r2SCAN+U predicts that TlPuF4 (P4/mmm) has an average Bader volume per Tl atom of 29.0 Å^3, an average Bader volume per Pu atom of 18.1 Å^3 and an average Bader volume per F atom of 14.6 Å^3.
r²SCAN gives Ti4GaC2Bi (P-6m2, #187) an average Bader volume per Ti atom of 10.0 Å^3, an average Bader volume per Ga atom of 23.2 Å^3, an average Bader volume per C atom of 14.0 Å^3 and an average Bader volume per Bi atom of 26.8 Å^3.
r²SCAN predicts that ZrSnF6 (Fm-3m, #225) has an average Bader volume per Zr atom of 9.9 Å^3, an average Bader volume per Sn atom of 20.7 Å^3 and an average Bader volume per F atom of 17.8 Å^3.
r²SCAN gives Zr2ON2 (P1, #1) an average Bader volume per Zr atom of 10.6 Å^3, an average Bader volume per O atom of 12.6 Å^3 and an average Bader volume per N atom of 13.4 Å^3.
r2SCAN+rVV10 predicts that SnBiAs2 (R3m) has an average Bader volume per Sn atom of 24.5 Å^3, an average Bader volume per Bi atom of 28.0 Å^3 and an average Bader volume per As atom of 27.2 Å^3.
r²SCAN gives Ti3NbAl3 (P63/m, #176) an average Bader volume per Ti atom of 13.8 Å^3, an average Bader volume per Nb atom of 21.3 Å^3 and an average Bader volume per Al atom of 17.2 Å^3.
r2SCAN+U+rVV10 predicts that NaTi2Cl7 (P21/m, #11) has an average Bader volume per Na atom of 10.6 Å^3, an average Bader volume per Ti atom of 9.5 Å^3 and an average Bader volume per Cl atom of 30.5 Å^3.
r²SCAN predicts that CFTSe (Cu2FeSnSe4) (I-42m, #121) has an average Bader volume per Cu atom of 15.2 Å^3, an average Bader volume per Fe atom of 14.6 Å^3, an average Bader volume per Sn atom of 22.1 Å^3 and an average Bader volume per Se atom of 29.2 Å^3.